First-principles data

| compound | space group | functional | near-Fermi-level density of states (DOS, window half-width ≈ 0.4 eV) [states/eV per atom] |
|---|---|---|---|
| orthorhombic ReFe | Pmma | HISS | 0.653 |